Calculated properties

formula  space group  case  method  γ_surf [J/m²]
WSiC2  P63mc  (11-20) surface, 4.7 Å film  DFT-PBE  2.0